Calculated properties

r2SCAN meta-GGA run on B replacing Si at the (114)[1-10] STGB in C11b WSi2, solute swapped for a Si atom 0.5 Å from the plane of the boundary, one per 0.82 nm² of boundary area (remark: not checked against measurements) finished: E_seg relative to a substitutional site in bulk WSi2 (negative if bound) = -1.26 eV